{"formula": "defect complex of an oxygen vacancy and an added fluorine atom near the a-La2O3/a-SiO2 heterointerface", "case": "6.1 angstroms inside the La2O3 (amorphous) from interface 1", "xc": "DFT-HSE06", "remark": "one site in one model; shallow levels aren't counted; includes a wider rearrangement of the stack", "most stable defect charge state with the Fermi energy at the amorphous La2O3 valence-band edge [e]": 3, "defect charge state with the Fermi level at the conduction band edge of amorphous La2O3 [e]": 1}